First-principles data

Task: estimate the LDA result for LiCuGa₂Se₄ [I4̄, tetragonal] (under uniaxial strain of +1.5% in the [110] direction).
Answer: calculated VBM–CBM gap 0.82 eV

Q: What does BEEF-vdW give for RePtMo₂S₈ [P6̄m2, hexagonal]?
A: The calculated VBM–CBM gap is 0.00 eV.